DFT results

formula; symmetry; system; theory; remark; surface energy [J/m2]
F3Ir2O2; C2/c; (001) slab, thickness t = 8.1 Å; DFT (PBEsol); -; 1.45
Ag2Cu4Ni; R3m; (11-20) slab, thickness t = 6.6 Å; r2SCAN+rVV10; doubtful: it includes the strain energy of another functional's geometry; 1.60
Ca2IN2; C2/c; (010) slab, thickness t = 6.1 Å; r2SCAN meta-GGA; -; 0.53
PdPtSe2Te2; P21/c; (010) slab, thickness t = 16.3 Å; rVV10; doubtful: it includes the strain energy of another functional's geometry; 0.51
CsNbTe4Tl2; I-42m; (001) slab, thickness t = 9.0 Å; r2SCAN+D3(BJ); -; 0.20
AgCdNaSe2; P3m1; (11-20) slab, thickness t = 8.7 Å; r2SCAN meta-GGA; doubtful: it includes the strain energy of another functional's geometry; 0.36
SbSeZr; Immm; (100) slab, thickness t = 5.6 Å; DFT-LDA; doubtful: it includes the strain energy of another functional's geometry; 1.22
scheelite-type neodymium(III) arsenate; -; (001) slab, thickness t = 8.6 Å; DFT (PBEsol); -; 0.70
ClIPb; P4/nmm; (100) slab, thickness t = 9.5 Å; PET-MAD-S 1.6 (machine-learned potential); -; 0.05
HfNZr; P3m1; (11-20) slab, thickness t = 14.5 Å; HSE06 hybrid DFT; doubtful: it includes the strain energy of another functional's geometry; 2.18
Co3Ni4Pt2; C2/m; (100) slab, thickness t = 11.4 Å; HSE06 hybrid DFT; doubtful: it includes the strain energy of another functional's geometry; 1.62
AgBiSF2; Cmcm; (100) surface, 7.6 Å film; DFT (PBEsol); -; 0.26